r2SCAN ΔSCF on r2SCAN+rVV10 geometries run on amorphous InGaZnO₄ with a surface OH density of 6.9 nm⁻², Cl atom (bonded to Zn, and to Zn of the surface) of intact adsorbed ZnCl2, coverage 0.86 per nm² (remark: its lab check passed, but had no case like this; one small patch, and a learned potential made the glass; the surface is metastable, as it has a lower form; a bond of the surface opens) finished: Cl 2p3/2 core-level binding energy (CLBE, from the surface's pre-adsorption vacuum level, aligned to one measured peak) = 203.94 eV
RPBE ΔSCF on r2SCAN+rVV10 geometries run on clean NiSi(010) slab (Miller indices referred to the Pnma cell with b shortest), Cl atom (bonded to Hf, and to Ni of the surface; one of 2 alike) of intact adsorbed HfCl4, coverage 0.89 per nm² (remark: its lab check passed, but had no case like this; the thin slab distorts; the surface is metastable, as it has a lower form) finished: Cl 2p3/2 binding energy (referenced to the Fermi level, calibrated to one measured line) = 198.97 eV
HSE06 ΔSCF on r2SCAN+rVV10 geometries run on OH-terminated m-HfO₂(1̄11) (terminal OH: 2.3 nm⁻², bridging OH: 2.3 nm⁻²), Cl atom (in Cl3Ti; bonded to Ti) of the adsorbed product of the step O-H* + TiCl4 → O-TiCl3* + HCl, coverage 0.76 per nm² (remark: its lab check passed, but had no case like this; the product may have lower forms) finished: Cl 2p3/2 core-level binding energy (CLBE, from the surface's pre-adsorption vacuum level, aligned to one measured peak) = 203.25 eV
HSE06 ΔSCF on r2SCAN+rVV10 geometries run on hydroxylated (0001) surface of α-Al₂O₃ with a bridging OH density of 15.3 nm⁻², Cl atom (in Cl4Ta; bonded to Ta; accepting an H bond from O; one of 4 alike) of the adsorbed product of the step O-H* + TaCl5 → O-TaCl4* + HCl, coverage 0.73 per nm² (remark: its lab check passed, but had no case like this; the product may have lower forms) finished: Cl 2p3/2 core-level binding energy (CLBE, from the surface's pre-adsorption vacuum level, aligned to one measured peak) = 202.46 eV
PBEsol ΔSCF on r2SCAN+rVV10 geometries run on α-cristobalite SiO₂(101) slab with a surface Cl density of 4.9 atoms/nm², surface Cl atom (bonded to Si; 0.4 Å below the surface's top heavy atom; one of 4 alike) (remark: its lab check passed, but had no case like this) finished: Cl 2p3/2 ionization potential (IP, relative to vacuum, aligned to one experimental line) = 205.88 eV
PBEsol ΔSCF on r2SCAN+rVV10 geometries run on bare Ru(0001), Cl atom (in BCl2; bonded to B, and to Ru of the surface; one of 2 alike) of the adsorbed product of the step BCl3 → BCl2* + Cl*, coverage 0.99 per nm² (remark: its lab check passed, but had no case like this; the product may have lower forms) finished: Cl 2p3/2 binding energy (referenced to the Fermi level, calibrated to one measured line) = 199.16 eV
PBEsol ΔSCF on r2SCAN+rVV10 geometries run on adsorbate-free Ir (111) facet, Cl atom (in C2H6ClSi; bonded to Si, and to Ir of the surface) of reacted SiMe2Cl2 (split into C2H6ClSi (on Ir) and Cl (on Ir)), coverage 0.98 per nm² (remark: its lab check passed, but had no case like this; other products may be lower) finished: Cl 2p3/2 binding energy (referenced to the Fermi level, calibrated to one measured line) = 198.79 eV
PBEsol ΔSCF on r2SCAN+rVV10 geometries run on adsorbate-free Cu (111) facet, Cl atom (in ClGa; bonded to Ga) of reacted GaCl3 (split into ClGa (on Cu) and 2 × Cl (on Cu)), coverage 1.14 per nm² (remark: its lab check passed, but had no case like this; other products may be lower) finished: Cl 2p3/2 binding energy (referenced to the Fermi level, calibrated to one measured line) = 198.54 eV
RPBE ΔSCF on r2SCAN+rVV10 geometries run on Mo(110) with one threefold-site O atom per two top-layer Mo atoms (2×1 periodicity), Cl atom (bonded to Ti; one of 2 alike) of intact adsorbed TiCl4, coverage 0.89 per nm² (remark: its lab check passed, but had no case like this; partly dissociated, with a bond stretched by over 18%; at best metastable, as a reacted form is lower) finished: Cl 2p3/2 binding energy (referenced to the Fermi level, calibrated to one measured line) = 197.98 eV
r2SCAN ΔSCF on r2SCAN+rVV10 geometries run on adsorbate-free Rh (111) facet, Cl atom (bonded to Ta) of intact adsorbed TaCl5, coverage 1.01 per nm² (remark: its lab check passed, but had no case like this; a charge-transfer final state, so the main line may lie higher) finished: Cl 2p3/2 binding energy (referenced to the Fermi level, calibrated to one measured line) = 197.74 eV
HSE06 ΔSCF on r2SCAN+rVV10 geometries run on Si(100)-(2×1):F with F–Si–Si–F dimers, Cl atom (bonded to Mo; one of 2 alike) of intact adsorbed MoO2Cl2, coverage 0.85 per nm² (remark: its lab check passed, but had no case like this; a bond of the surface opens; less sure, as electrons probably drifted into a level that the hole pulls down) finished: Cl 2p3/2 core-level binding energy (CLBE, from the surface's pre-adsorption vacuum level, aligned to one measured peak) = 204.75 eV